Ta5Nb2 (R-3m, rhombohedral) was studied in r2SCAN meta-GGA, where its average volume per atom equals 18 Å³ per atom.
Within PET-MAD-S 1.6 (machine-learned potential), La2Rh3Zn (R-3m, rhombohedral) is found to have a VRH shear modulus G of 33.03 GPa, a Young's modulus (Voigt–Reuss–Hill average) of 90.04 GPa, an elastic tensor component C11 of 157.5 GPa, an elastic tensor component C12 of 65.46 GPa, an elastic tensor component C13 of 87.51 GPa and an elastic tensor component C33 of 207.4 GPa.
Within r2SCAN meta-GGA, AgNaSn2Br6 (R3) (on the lattice of AgNaSn2Cl6) (remark: without LO-TO splitting) is found to have a top zone-centre optical mode of 198 1/cm.
ZrSnTe4 (P2/m, monoclinic) was studied in HSE06+D3(BJ) (remark: without LO-TO splitting), where its top zone-centre optical mode equals 219 1/cm.
MgLu3O (Pm-3m, cubic) was studied in DFT (PBEsol), where its average volume per atom equals 20 Å³ per atom.
CdGeAsSb (Cc, monoclinic) was studied in DFT (PBEsol), where its minimum optical phonon frequency ω_min at the Γ point (imaginary modes negative) equals 35.17 1/cm.
CdSn3Se4 (P4/mmm, tetragonal) was studied in DFT (PBEsol), where its incompressibility equals 58 GPa.
Within r2SCAN meta-GGA, BaSrSe2O8 (P-3m1, trigonal) (remark: doubtful) is found to have a hole conductivity effective mass (directional harmonic mean) of 3.064 mₑ.